With HISS, we obtain for missing O atom near the interface of an Al2SiO5 film on GaN(0001) (5.0 Å into the amorphous Al2SiO5 from interface 1, the Ga face, (0001), of GaN against Al2SiO5, total charge 0, reaction: the O vacancy + H2 → 2 H on its cations) (remark: one path at one site in one model; may include a change elsewhere in the stack; not checked against measurements) an energy of the initial state relative to the neutral site alone and H2 in the gas of 0.08 eV, an energy of the transition state relative to the neutral site alone and H2 in the gas of 2.02 eV and an energy of the final state relative to the neutral site alone and H2 in the gas of -0.66 eV.
Calculations on near-interface oxygen vacancy in a-Al2O3/a-InGa3Zn2O8 (2.3 Å into the amorphous InGa3Zn2O8 from interface 2, total charge 0, reaction: the O vacancy + H2 → 2 H on its cations) with RPBE (remark: one path at one site in one model; only one step of a longer route, starting from an intermediate; not checked against measurements) yield an energy of the initial state relative to the neutral site alone and H2 in the gas of 1.30 eV and an energy of the transition state relative to the neutral site alone and H2 in the gas of 1.86 eV.
With HISS, we obtain for an O vacancy defect near the polar-face SiO2/4H-SiC interface, model no. 3 (0.6 Å into the amorphous SiO2 from interface 1, the Si face, (0001), of 4H-SiC against SiO2, total charge 0, reaction: Si-Si + H2 → Si-H + H-Si) (remark: one path at one site in one model; not checked against measurements) an energy of the initial state relative to the neutral site alone and H2 in the gas of 0.00 eV, an energy of the transition state relative to the neutral site alone and H2 in the gas of 2.80 eV and an energy of the final state relative to the neutral site alone and H2 in the gas of 1.25 eV.